Simulation summary

r²SCAN+rVV10 run on tetragonal AgCd2GaS4(110) in I-42m finished: surface energy γ = 0.6 J/m²
r2SCAN run on tetragonal ZrTiCu(001) in I4mm finished: surface energy γ = 1.8 J/m²
r²SCAN+rVV10 run on rhombohedral Zr3N2(10-10) in R-3c finished: surface energy γ = 2.6 J/m²
r2SCAN run on triclinic Mg8Hg3SnSe12(-111) in P1 (remark: may be polar) finished: surface energy γ = 0.4 J/m²
r2SCAN run on hexagonal SrPd2Zn3(21-32) in P6/mmm finished: surface energy γ = 1.1 J/m²
PBEsol run on Mn2FeSi in F-43m, (111) surface finished: surface energy γ = 3.2 J/m²
r2SCAN run on monoclinic Ag16Cd7SnSi8S32(31-1) in Cm (remark: perhaps lowered by a distortion) finished: surface energy γ = 0.4 J/m²
r²SCAN+rVV10 run on monoclinic Li2ZnSnSe4(010) in Pc finished: surface energy γ = 0.4 J/m²